Computed values

At the r2SCAN meta-GGA level, Ca4Pd (I41/amd, no. 141) shows a reflectance at 450 nm of 56 %, a reflectance at 550 nm of 68 %, a reflectance at 633 nm of 75 % and a reflectance at 650 nm of 76 %.
At the r2SCAN+rVV10 level, Sr2AgAuBi2 (P3m1) shows a reflectance at 450 nm of 52 %, a reflectance at 550 nm of 61 %, a reflectance at 633 nm of 51 % and a reflectance at 650 nm of 49 %.
According to r2SCAN meta-GGA, ZrFe4B (P6/mmm, no. 191) has a reflectance at 450 nm of 54 %, a reflectance at 550 nm of 57 %, a reflectance at 633 nm of 59 % and a reflectance at 650 nm of 58 %.
According to r2SCAN meta-GGA, Ni2AsP (P21/c, no. 14) has a reflectance at 450 nm of 52 %, a reflectance at 550 nm of 54 %, a reflectance at 633 nm of 56 % and a reflectance at 650 nm of 57 %.
According to r2SCAN meta-GGA, Hf3Zr3IrSb2 (P-62m, no. 189) has a reflectance at 450 nm of 49 %, a reflectance at 550 nm of 54 %, a reflectance at 633 nm of 54 % and a reflectance at 650 nm of 55 %.
At the r2SCAN meta-GGA level, ZrHg2In (P4/mmm) shows a reflectance at 450 nm of 57 %, a reflectance at 550 nm of 64 %, a reflectance at 633 nm of 63 % and a reflectance at 650 nm of 62 %.
According to r2SCAN+rVV10, Sn2Te2Se (R-3m, no. 166) has a reflectance at 450 nm of 43 %, a reflectance at 550 nm of 36 %, a reflectance at 633 nm of 49 % and a reflectance at 650 nm of 49 %.
At the r2SCAN meta-GGA level, BaCu8P4 (I4/m, no. 87) shows a reflectance at 450 nm of 41 %, a reflectance at 550 nm of 39 %, a reflectance at 633 nm of 37 % and a reflectance at 650 nm of 37 %.
According to r2SCAN meta-GGA, SrZn4 (Cmcm, no. 63) has a reflectance at 450 nm of 69 %, a reflectance at 550 nm of 71 %, a reflectance at 633 nm of 70 % and a reflectance at 650 nm of 72 %.
According to r2SCAN meta-GGA, Zr2Mo2C3 (C2/m) has a reflectance at 450 nm of 46 %, a reflectance at 550 nm of 52 %, a reflectance at 633 nm of 51 % and a reflectance at 650 nm of 51 %.
According to r2SCAN meta-GGA, Pd7Ge2Te (I4/mmm, no. 139) has a reflectance at 450 nm of 49 %, a reflectance at 550 nm of 56 %, a reflectance at 633 nm of 57 % and a reflectance at 650 nm of 57 %.
According to r2SCAN meta-GGA, MnCo2 (Fd-3m, no. 227) has a reflectance at 450 nm of 57 %, a reflectance at 550 nm of 58 %, a reflectance at 633 nm of 57 % and a reflectance at 650 nm of 58 %.
At the r2SCAN meta-GGA level, Zr2Pt4Zn3 (C2/m, no. 12) shows a reflectance at 450 nm of 50 %, a reflectance at 550 nm of 51 %, a reflectance at 633 nm of 57 % and a reflectance at 650 nm of 57 %.
According to r2SCAN meta-GGA, PbTaSe2 (P-6m2, no. 187) has a reflectance at 450 nm of 35 %, a reflectance at 550 nm of 38 %, a reflectance at 633 nm of 37 % and a reflectance at 650 nm of 38 %.
At the r2SCAN meta-GGA level, Zr3Rh2In3 (P-62m, no. 189) shows a reflectance at 450 nm of 51 %, a reflectance at 550 nm of 56 %, a reflectance at 633 nm of 57 % and a reflectance at 650 nm of 58 %.
According to r2SCAN meta-GGA, V3Mn2Fe (P4/mmm, no. 123) has a reflectance at 450 nm of 48 %, a reflectance at 550 nm of 49 %, a reflectance at 633 nm of 49 % and a reflectance at 650 nm of 48 %.